DFT results

At the DFT-PBEsol level, an ordered alloy formed by replacing 1 out of every 16 W atoms with Cd in W (Im-3m, cubic) (neutral W15Cd cell of symmetry Pm-3m) shows an average lattice parameter a referred to the host unit cell of 3.165 Å.
At the RPBE level, an ordered alloy with Sn on 1 of 16 Ge sites in Ge (Fd-3m) (neutral Ge15Sn cell of symmetry R3m) shows an average lattice parameter a referred to the host unit cell of 5.880 Å.